melt-quenched amorphous InGaZnO4 (quench rate 3 K/ps), O atom (bonded to 2 In and 2 Zn at 1.96 to 2.33 Å), sample 3, generated by quenching, no defect introduced by r2SCAN (remark: such values missed their lab check; a learned potential made the glass; the sign means little, as η is near 1) => ¹⁷O quadrupolar coupling constant C_Q -2.22 MHz, asymmetry parameter η of the electric field gradient tensor 0.96